KMgAs (P4/nmm, No. 129)
functional: r2SCAN meta-GGA
cell volume per atom: 26.8 Å³ per atom

La5Ge3 (C2/m), no spin
functional: r2SCAN+rVV10
calculated density: 6.35 g/cm3
cohesive energy (E_coh): 4.99 eV/atom
DOS at EF: 1.071 per eV per atom

LiBiSe2 (R-3m, No. 166)
functional: HSEsol
calculated smallest direct gap: 1.47 eV
calculated E_gap with SO coupling: 0.74 eV
calculated density: 6.66 g/cm3
formation energy with respect to competing phases: -22 meV atom⁻¹

Li2RuSbO6 (Pnn2, No. 34)
functional: r2SCAN meta-GGA
ΔHf: -1.64 eV/atom